Formula; Symmetry; Case; Functional; Result
Ga₂Al₂PBi₃; Amm2; -; PET-OMat-S (machine-learned potential); wavenumber of the lowest-lying optical phonon at the Brillouin zone centre (negative if imaginary) 19.33 1/cm
PdAuPtSn₂; P3m1; at the lattice parameters of PdAuNiSn₂; r2SCAN+rVV10; DOS within ~0.2 eV of E_F 0.359 states/eV per atom
Zr4AuZn3; P4/mmm; -; LDA (VWN); DOS within ~0.2 eV of E_F 0.660 states/eV per atom
ZrVC₂; P6₃/mmc; -; r²SCAN; "calculated density 6.362 g/cm3; ⟨d_NN⟩ 1.933 Å; lattice parameter a 3.276 Å; c lattice constant 9.332 Å; avg. NN distance at the Zr site (6 neighbors) 2.427 Å"